Computed values

rev-vdW-DF2//r2SCAN+rVV10 run on fivefold-coordinated site on the α-AlF3 (01-12) surface, reaction AlH2* + F* + SiH4(g) → AlH3* + SiH3F(g) at a top Al atom (originally bonded to 5 F), 1.92 nm² cell (remark: not checked against measurements) finished: reaction energy for uptake of the ligand = 1.07 eV
RPBE//r2SCAN+rVV10 run on chlorinated m-HfO2(-111) with 9.2 Cl/nm², reaction Hf(HCOO)3* + Cl* + HCOOH(g) → Hf(HCOO)4* + HCl(g) at a top Hf atom (originally bonded to 4 O and 3 Cl), 1.31 nm² cell (remark: not checked against measurements; includes the strain of a crowded layer; may include a rearrangement of the surface) finished: reaction energy for uptake of the ligand = -0.36 eV
rev-vdW-DF2//r2SCAN+rVV10 run on CoCl2 (10-14), reaction Co(NH3)* + NH3(g) → Co(NH3)2* at a top Co atom (originally bonded to 5 Cl), 1.49 nm² cell (remark: not checked against measurements) finished: reaction energy for uptake of the ligand = -0.74 eV
ωB97M-V//r2SCAN+rVV10 run on HfF4 (100), reaction Hf(OCH3)* + F* + CH3OH(g) → Hf(OCH3)2* + HF(g) at a top Hf atom (originally bonded to 6 F), 1.52 nm² cell (remark: not checked against measurements; a state may be metastable) finished: reaction energy for uptake of the ligand = 0.21 eV
RPBE//r2SCAN+rVV10 run on amorphous Al2O3 with 7.2 F/nm², reaction Al(C2H5)2* + F* + Zn(C2H5)2(g) → Al(C2H5)3* + ZnF(C2H5)(g) at a top Al atom (originally bonded to 2 O and 2 F), 1.11 nm² cell (remark: not checked against measurements; a state may be metastable; one patch of a glass that a learned potential made; the surface is metastable, as it has a lower form) finished: reaction energy for uptake of the ligand = 2.17 eV
rev-vdW-DF2//r2SCAN+rVV10 run on MgCl2(10-14), reaction Mg* + Cl* + CH4(g) → Mg(CH3)* + HCl(g) at a top Mg atom (originally bonded to 5 Cl), 1.56 nm² cell (remark: not checked against measurements) finished: reaction energy for uptake of the ligand = 2.71 eV
RPBE//r2SCAN+rVV10 run on clean β-Ga2O3(010), reaction Ga* + Htfac(g) → Ga(tfac)* + H* (on O) (tfac = trifluoroacetylacetonate) at a top Ga atom (originally bonded to 3 O), 1.37 nm² cell (remark: not checked against measurements; the surface is metastable, as it has a lower form) finished: reaction energy for uptake of the ligand = -1.64 eV
r2SCAN+rVV10 run on Mo(110) with an adatom, reaction Mo(acac)2* + Hacac(g) → Mo(acac)3* + 0.5 H2(g) at the added Mo atom (originally bonded to 4 Mo), 1.75 nm² cell (remark: not checked against measurements; a state may be metastable) finished: reaction energy for uptake of the ligand = -2.16 eV
r2SCAN+rVV10 run on fluorinated monoclinic HfO2(-111) surface at a F coverage of 18.3 nm⁻², reaction Hf(hfac)2* + F* + Hhfac(g) → Hf(hfac)3* + HF(g) at a top Hf atom (originally bonded to already come out onto the surface, 6.3 Å from its site, and has 6 F), in a rebuilt form of the surface, 1.31 nm² cell (remark: not checked against measurements; crowded by its periodic images; the surface has many rebuilt forms, and lower ones may exist; the surface is metastable, as it has a lower form) finished: reaction energy for uptake of the ligand = 0.37 eV
rev-vdW-DF2//r2SCAN+rVV10 run on adatom-bearing Cu(111), reaction Cu(Me2amd)* + H(Me2amd)(g) → Cu(Me2amd)2* + 0.5 H2(g) (Me2amd = N,N'-dimethylacetamidinate) at the added Cu atom (originally bonded to 3 Cu), 1.37 nm² cell (remark: not checked against measurements) finished: reaction energy for uptake of the ligand = -1.13 eV
RPBE//r2SCAN+rVV10 run on clean In2O3(111) surface of the bixbyite phase, reaction In(CH3COO)* + CH3COOH(g) → In(CH3COO)2* + H* (on O) at a top In atom (originally bonded to 5 O), 1.78 nm² cell (remark: not checked against measurements; a state may be metastable) finished: reaction energy for uptake of the ligand = 0.11 eV
HSE06-D3(BJ)//r2SCAN+rVV10 run on HfF4(100) plus one HfF4 unit, reaction Hf* + F* + Zn(C2H5)2(g) → Hf(C2H5)* + ZnF(C2H5)(g) at the added Hf atom (originally bonded to 6 F), 1.52 nm² cell (remark: not checked against measurements) finished: reaction energy for uptake of the ligand = 1.01 eV
HSE06-D3(BJ)//r2SCAN+rVV10 run on clean wurtzite ZnO(10-10) surface, reaction ZnCl2(N2H4)* + N2H4(g) → ZnCl2(N2H4)2* at a top Zn atom (originally bonded to 3 O), 1.34 nm² cell (remark: not checked against measurements; a state may be metastable; the last uptake includes an O atom's return to its site) finished: reaction energy for uptake of the ligand = -0.71 eV
RPBE//r2SCAN+rVV10 run on SnF4 (001), reaction Sn* + F* + H(Me2amd)(g) → Sn(Me2amd)* + HF(g) (Me2amd = N,N'-dimethylacetamidinate) at a top Sn atom (originally bonded to 6 F), 1.65 nm² cell (remark: not checked against measurements) finished: reaction energy for uptake of the ligand = 0.15 eV
rev-vdW-DF2//r2SCAN+rVV10 run on fivefold site of GaF3(01-12), reaction Ga* + F* + H(Me2amd)(g) → Ga(Me2amd)* + HF(g) (Me2amd = N,N'-dimethylacetamidinate) at a top Ga atom (originally bonded to 5 F), 2.01 nm² cell (remark: not checked against measurements) finished: reaction energy for uptake of the ligand = -1.42 eV
rev-vdW-DF2//r2SCAN+rVV10 run on CuCl2 (001), reaction Cu* + DME(g) → Cu(DME)* (DME = 1,2-dimethoxyethane) at a top Cu atom (originally bonded to 4 Cl), 1.67 nm² cell (remark: not checked against measurements; a lower magnetic state may exist; a state may be metastable; its electronic state is in doubt) finished: reaction energy for uptake of the ligand = 0.18 eV